Calculated properties

Q: What does r²SCAN give for a Zn atom (bonded to 4 O; 3.42 Å from the defect) at interstitial H (charge -1; as H on metal; nearest metals Zn at 1.6 Å, In at 2.0 Å, Ga at 2.9 Å, Ga at 3.1 Å and In at 3.3 Å) in InGaZnO4 (amorphous, low density, 5.24 g/cm³) (remark: such values missed their lab check; a learned potential made the glass; usually not the lowest form at this charge)?
A: The C_Q(⁶⁷Zn) is 18.2 MHz and the quadrupolar asymmetry parameter η_Q is 0.37.